Computed values

Within r2SCAN+U, a neutral oxygen vacancy defect (Vac_O) in MnCa5O6 [C2/m, monoclinic] is found to have a change in total cell magnetization due to one vacancy of 0.00 Bohr magnetons.

A neutral silver vacancy defect (Vac_Ag) in ZrAg8Te6 [R-3, rhombohedral] was studied in r2SCAN+rVV10, where its change in total cell magnetization due to one vacancy equals 0.00 Bohr magnetons.

A neutral thorium vacancy defect (Vac_Th) in Rh5ThAs2 [Immm, orthorhombic] was studied in r2SCAN meta-GGA, where its change in total cell magnetization due to one vacancy equals 0.00 Bohr magnetons.

A neutral strontium vacancy defect (Vac_Sr) in Au3Sr2Ba2 [I213, cubic] was studied in r2SCAN meta-GGA, where its change in total cell magnetization due to one vacancy equals 0.00 Bohr magnetons.

A neutral oxygen vacancy defect (Vac_O) in Nb2TiZnPb4O12 [Pm, monoclinic] was studied in r2SCAN meta-GGA, where its change in total cell magnetization due to one vacancy equals 0.00 Bohr magnetons.

A neutral magnesium vacancy defect (Vac_Mg) in GaMg2AgS4 [Pmn21, orthorhombic] was studied in r2SCAN meta-GGA, where its change in total cell magnetization due to one vacancy equals 2 Bohr magnetons.

A neutral selenium vacancy defect (Vac_Se) in InAsSe [P3m1, trigonal] was studied in r2SCAN meta-GGA, where its change in total cell magnetization due to one vacancy equals 0.00 Bohr magnetons.

A neutral aluminum vacancy defect (Vac_Al) in Al2Au3 [Pnma, orthorhombic] was studied in r2SCAN meta-GGA, where its change in total cell magnetization due to one vacancy equals 0.00 Bohr magnetons.

Within r2SCAN+rVV10, a neutral Se vacancy in V2Se3S [P-6m2] is found to have a change in total cell magnetization due to one vacancy of 1.66 Bohr magnetons.

Within r2SCAN meta-GGA, a neutral zinc vacancy defect (Vac_Zn) in Zn2Pd2Ba [Fddd, orthorhombic] is found to have a change in total cell magnetization due to one vacancy of 0.00 Bohr magnetons.

Within r2SCAN meta-GGA, a neutral silicon vacancy defect (Vac_Si) in CaSiSbP [I212121, orthorhombic] is found to have a change in total cell magnetization due to one vacancy of 0.00 Bohr magnetons.

Within r2SCAN+rVV10, a neutral oxygen vacancy defect (Va_O) in MoV2O8 [Cmm2, orthorhombic] is found to have a change in total cell magnetization due to one vacancy of 0.00 Bohr magnetons.